Crystal; Space group; Case; Functional; Remark; Result; observed
CdGeN2; R3m; (11-20) surface, 8.4 Å film; DFT-LDA; -; ionization potential 5.55 eV; -
MnBi₂Te₄; -; Sn dopant on a Bi site (SnBi) in a sheet, 25% Sn; PBEsol+U; doubtful; work function Φ 4.81 eV; -
Mg2CdHgTe4; Pm; neutral Te-on-Hg antisite, 32-atom cell, from the pure elements; r2SCAN meta-GGA; -; defect formation enthalpy ΔH_f 1.85 eV; -
monoclinic ordered In₀.₄Ga₀.₆Sb; Cm; neutral vacancy on the Ga sublattice (VGa) (site 2 of 3), 30-atom cell; GGA-PBE; doubtful: the moment doesn't fit the electron count, so bands are partly filled on this k-mesh; "M_tot per cell 1.186 Bohr magnetons; maximum spin magnetic moment on a single atom 0.084 Bohr magnetons"; -
hexagonal ordered InSe₀.₅S₀.₅; P6₃mc; 2D sheet, 3 layers; PBE+D3; doubtful; ionization potential 5.98 eV; -
trigonal MoSiC₂; P3m1; -; GGA-PBE; -; N(E) within ~0.4 eV of E_F 0.409 states/eV per atom; -
theta-Al2Cu; I4/mcm; -; GGA-PBEsol; -; N(E) within ~0.4 eV of E_F 0.344 states/eV per atom; -
α-aluminium; -; neutral interstitial O atom (Oᵢ), 27-atom cell; GGA-PBE; doubtful; N(E) within ~0.4 eV of E_F 0.384 states/eV per atom; -
orthorhombic ordered AgNaCl₁.₅Br₀.₅; Pmm2; under +2.4% of biaxial strain in the (001) plane (on the ordered crystal's own axes); HSE06@PBE; -; "calculated maximum gap around the Fermi energy 3.606 eV; calculated energy gap between occupied and unoccupied states 3.606 eV"; -
Li5NCl2; R-3m; (11-20) surface, 9.0 Å film; r2SCAN meta-GGA; -; "average nearest-neighbour interatomic distance 2.118 Å; film thickness (nucleus to nucleus) 7.474 Å; closest atom–atom distance 1.865 Å"; -
tetragonal ordered Hf₀.₅Ti₀.₅N; P4/mmm; neutral vacancy on the Hf sublattice (VHf), 32-atom cell; r2SCAN meta-GGA; -; "mean outward NN displacement Δr around the defect 0.033 Å; largest displacement of a host atom 0.111 Å"; -
CuAl2-type Ta₂Ni; I4/mcm; (101) facet, 5.8 Å film; r2SCAN meta-GGA; -; N(E) within ~0.2 eV of E_F 1.084 states/eV per atom; -
4H-stannic sulfide; -; 2D sheet, 1 layer; HSE06 hybrid DFT; -; CBM depth below vacuum 4.92 eV; SnS2 (P-3m1): electron affinity = 4.16 eV (single crystal, 300 K, slight surface contamination, possible band bending, XPS and IPES)
fluorite-type strontium dichloride; Fm3̄m; -; r2SCAN meta-GGA; -; calculated minimum direct band gap 5.994 eV; band gap = 7.5 eV
beta-YPS; C2/m; (110) facet, 5.4 Å film; GGA-PBEsol; -; "average nearest-neighbour interatomic distance 1.740 Å; film thickness (nucleus to nucleus) 4.161 Å; closest atom–atom distance 1.631 Å"; -
orthorhombic LaCo₃Ni₂; Cmmm; -; DFT-LDA; doubtful: it includes the strain energy of another functional's geometry; formation energy referenced to the P6/mmm phases of LaNi₅ and LaCo₅ 21.83 meV/atom; -
cubic ZrB₁₂ (zirconium dodecaboride); Fm3̄m; (001) facet, 11.1 Å film; r2SCAN meta-GGA; doubtful: it includes the strain energy of another functional's geometry; E_surf 3.98 J/m^2; -
orthorhombic BaSrTiSnO₆; Pmmm; -; GGA-PBE; doubtful: it includes the strain energy of another functional's geometry; formation energy referenced to the P4/mmm phases of Ba₂TiSnO₆ and Sr₂TiSnO₆ 2.334 meV/atom; -
wurtzite magnesium selenide; P6₃mc; -; GGA-PBEsol; -; "cell length a 4.219 Å; lattice parameter c 6.782 Å; theoretical density 3.280 g cm⁻³; average nearest-neighbour interatomic distance 2.569 Å; closest atom–atom distance 2.569 Å"; "a = 4.145, c = 6.723 Å (hexagonal); MgSe (rock salt, Fm-3m): density = 4.2 g/cm³"
triclinic ordered Hf₀.₅Zr₀.₅Br₃Cl; P1; -; r2SCAN meta-GGA; doubtful: it includes the strain energy of another functional's geometry; formation energy referenced to the P2 phases of HfZrCl₈ and HfZrBr₈ 0.962 meV/atom; -
trigonal HfMoCN; P3m1; (112̄0) facet, 8.8 Å film; DFT-LDA; -; "average nearest-neighbour interatomic distance 2.092 Å; film thickness (nucleus to nucleus) 7.541 Å; closest atom–atom distance 1.974 Å"; -
Pd (palladium); -; (001) slab, about 10 Å thick, with Au for the outermost Pd; PBE+SOC; -; N(E) within ~0.2 eV of E_F 1.209 states/eV per atom; -
triclinic W₂CrN₃; P1; -; GGA-PBEsol; -; total magnetic moment per atom 0.33 μ_B/atom; -
orthorhombic ordered Sc₀.₆Al₀.₂Ga₀.₂N; Imm2; -; GGA-PBE; -; "reciprocal of the direction-averaged inverse hole effective mass 0.444 m_0; highest Γ-point phonon frequency of the simulation cell 664.4 cm⁻¹"; -